Task: estimate the HSE06 hybrid DFT result for a (0 1 0)-oriented monoclinic SrLaCuSe3 surface (P21/m, no. 11) (6.2 Å film).
Answer: calculated smallest direct gap 2.028 eV

Q: What does r2SCAN meta-GGA give for the (100) surface of Hf2WSi2 (P4/mbm) (9.9 Å film)?
A: The mean distance to the nearest neighbour is 2.559 Å, the distance between the film's outermost nuclei is 8.699 Å and the shortest distance between two atoms is 2.408 Å.

Q: What does DFT (PBEsol) give for the neutral Zn vacancy (VZn) in orthorhombic CdZn2S3 (Imm2, no. 44) (30-atom cell, from the pure elements)?
A: The formation energy is 4.17 eV.

Q: What does MACE-MPA-0 (machine-learned potential) give for Pd-site Pt (PtPd) in hexagonal LaPdP (P63/mmc, no. 194) (1 in 8)?
A: The substitution energy is -0.28 eV.

Q: What does r2SCAN meta-GGA give for a neutral Ge-on-Sn antisite in AgSn2GeAs4 (I-42m) (32-atom cell)?
A: The mean outward shift of the defect site's first shell of neighbours is -0.164 Å and the largest shift of a host atom is 0.165 Å.

Task: estimate the DFT (PBEsol) result for Cr-site Fe (FeCr) in tetragonal Ta3Mo4Cr (P4/mmm, no. 123) (1 in 4).
Answer: substitution energy 0.37 eV

Q: What does TM give for Ga substituting for In in Mg2AgInSe4 (I-42m) (1 in 5) (remark: doubtful: it includes the strain energy of another functional's geometry)?
A: The substitution energy is -0.15 eV.

Q: What does r2SCAN meta-GGA give for In-site Ti (TiIn) (site 2 of 5) in trigonal In5AlP2As4 (P3m1, no. 156) (5% Ti)?
A: The lattice constant a is 4.198 Å, the lattice constant c is 20.80 Å, the mean distance from the doped site to its 4 nearest neighbours is 2.515 Å and the change in volume per atom is -0.513 %.

Q: What does r2SCAN meta-GGA give for orthorhombic Ni3AuIn8 (Ibam, no. 72)?
A: The formation energy is -0.14 eV per atom.

Q: What does AM05 give for monoclinic SnGe2 (Cm, no. 8) (remark: doubtful: the average over energy may be far from the value at the Fermi level itself, and can even change the other way)?
A: The density of states within about 0.4 eV of the Fermi level is 0.126 states/eV per atom.

Task: estimate the r2SCAN meta-GGA result for orthorhombic BaIrO2 (Cmcm, no. 63).
Answer: formation energy -1.76 eV per atom

Q: What does DFT (PBEsol) give for tetragonal WRh4Pt4 (I4/mmm, no. 139)?
A: The density of states within about 0.2 eV of the Fermi level is 0.943 states/eV per atom, the shear modulus (Hill average) is 148.6 GPa, the Young's modulus (Hill average) is 383.1 GPa, the elastic constant C11 is 520.3 GPa, the elastic constant C12 is 158.0 GPa and the elastic constant C13 is 231.7 GPa.